Within PBE0-D3(BJ) on r2SCAN+rVV10 geometries, one He atom in amorphous organosilicate dielectric (SiCOH) averaging 0.67 methyl groups per silicon atom (simulated as Si27C18O45H54) (guest in the most stable position of one cell, its centre 2.35 Å from the nearest atom of the empty glass, nearest guest–host pair He–H at 2.47 Å) (remark: not checked against measurements; the glass is a bond-switching model) is found to have a solution energy (relative to the free gas, negative if bound) of -0.04 eV.
An In atom (with a share of the trapped electrons; neighbours O at 2.15, 2.20 and 2.36 Å; nearest metal Ga at 2.71 Å; 1.49 Å from the defect) at an O vacancy (charge 0; the missing O was bonded to 1 In and 2 Ga; nearest metals In at 1.5 Å, Ga at 1.7 Å, Ga at 2.8 Å, Zn at 3.2 Å and Zn at 3.3 Å) in amorphous phase of In-Ga-Zn-O with 2:1:1 cation stoichiometry was studied in LAK ΔSCF on r2SCAN geometries (remark: not checked against measurements; a learned potential made the glass), where its In 3d XPS binding energy shift vs. the mean over In atoms in the defect-free film equals -0.08 eV.